We ran PBEsol ΔSCF on r2SCAN+rVV10 geometries on a surface Al atom (bonded to 3 O, and to N of the adsorbate; 0.3 Å above the adsorbate-free surface's top heavy atom; one of 2 alike) beside intact adsorbed Ta(NtBu)(NEt2)3 on bare α-Al2O3(0001) (coverage 0.73 per nm²) (remark: its lab check passed, but had no case like this; partly dissociated, with a bond stretched by over 18%) and found that its core-level Al 2p3/2 binding-energy shift (relative to the substrate's own line) is -0.92 eV.
When a surface Al atom (bonded to 3 N, and to N of the adsorbate; 0.1 Å above the adsorbate-free surface's top heavy atom; Al-N 1.87 to 1.89 Å, Al-adsorbate N 1.87 Å; one of 2 alike) beside reacted Sn(NMe2)4 (split into C4H12N2Sn (on Al and N), C2H6N (on Al and N) and C2H6N (on Al)) on bare AlN(10-10) (coverage 0.59 per nm²) is calculated with r2SCAN ΔSCF on r2SCAN+rVV10 geometries (remark: its lab check passed, but had no case like this; other products may be lower), the core-level Al 2p3/2 binding-energy shift (relative to the substrate's own line) is 0.21 eV, the initial-state part of the Al 2p3/2 shift (relative to the substrate's own line) is 0.11 eV and the final-state (screening) part of the Al 2p3/2 shift (relative to the substrate's own line) is 0.10 eV.